Computed values

crystal, symmetry, method, result
chalcopyrite AgGaSe2, -, r2SCAN+rVV10, mean sound velocity (Debye average) 1.81 km s⁻¹; maximum sound velocity over all directions 4.03 km s⁻¹; minimum sound velocity over all directions 1.34 km s⁻¹; longitudinal acoustic impedance of the polycrystalline aggregate 21.3 MRayl; Cahill's glass limit of the phonon thermal conductivity at 300 K 0.44 W m⁻¹ K⁻¹
Ag1 Ga1 O4 Zn2, "I-42m, no. 121", strained cells' stresses (r2SCAN), longitudinal modulus M passed to AMSET 172 GPa